First-principles data

[HSE06] tetragonal Fe5CoNi4 (P4/mmm), (110) facet, 7.0 Å thin film (remark: doubtful: it includes the strain energy of another functional's geometry): surface energy = 1.93 J/m²
[r2SCAN+D3(BJ)-ATM] NbVC (C2/m), (010) surface, 9.0 Å film (remark: doubtful: it includes the strain energy of another functional's geometry): surface energy = 3.33 J/m²
[PET-OMAD-S (machine-learned potential)] monoclinic TaMoN (Cm), (010) facet, 4.4 Å thin film: surface energy = 2.85 J/m²
[rev-vdW-DF2] monoclinic Ni3GeSi2 (P21/m), (100) facet, 11.4 Å thin film (remark: doubtful: it includes the strain energy of another functional's geometry): surface energy = 1.64 J/m²
[PBEsol] rhombohedral Sc4Ni2ZnGa (R-3m), (10-10) facet, 6.6 Å thin film: surface energy = 1.59 J/m²
[PBEsol] tetragonal V3Fe2 (P4/mmm), (101) facet, 11.2 Å thin film (remark: doubtful): surface energy = 3.25 J/m²
[PBEsol] tetragonal V3Al (P4/mmm), (110) facet, 6.5 Å thin film: surface energy = 2.55 J/m²
[HSE06] Zr2Ru3PdSi3 (Amm2), (010) surface, 5.4 Å film (remark: doubtful: it includes the strain energy of another functional's geometry): surface energy = 2.53 J/m²
[MACE-MPA-0 (machine-learned potential)] orthorhombic TaMn2B4 (Immm), (010) facet, 7.8 Å thin film: surface energy = 3.22 J/m²
[SevenNet-0 (machine-learned potential)] monoclinic magnesium pyrovanadate (C2/m), (110) facet, 5.0 Å thin film: surface energy = 0.51 J/m²
[r2SCAN] tetragonal NiAlNO (P4/nmm), (100) facet, 3.5 Å thin film: surface energy = 0.90 J/m²
[PBEsol] monoclinic AgIn (P21/m), (100) facet, 13.0 Å thin film: surface energy = 0.64 J/m²
[r2SCAN] orthorhombic silver thioaluminate (Pna21), (100) facet, 6.6 Å thin film: surface energy = 0.31 J/m²
[r2SCAN] orthorhombic ordered Sn0.4Ge0.6Se0.2Te0.8 (Imm2), (010) facet, 12.0 Å thin film (remark: doubtful: it includes the strain energy of another functional's geometry): surface energy = 0.10 J/m²
[HSE06] rhombohedral BaCuZn2 (R-3m), (11-20) facet, 8.5 Å thin film (remark: doubtful: it includes the strain energy of another functional's geometry): surface energy = 0.67 J/m²
[optB88-vdW] orthorhombic ordered Ta0.5Nb0.5Au (Cmm2), (010) facet, 4.2 Å thin film (remark: doubtful: it includes the strain energy of another functional's geometry): surface energy = 1.91 J/m²